First-principles data

| Formula | Space group | Case | Theory | Lattice constant a [Å] | Lattice constant c [Å] | Mean distance from the doped site to its 4 nearest neighbours [Å] | Change in volume per atom [%] |
|---|---|---|---|---|---|---|---|
| Cd₃SSe₂ | No. 156 | P incorporated on the Se sublattice (site 2 of 4), 8.33% P | r2SCAN | 4.260 | 21.00 | 2.505 | -0.740 |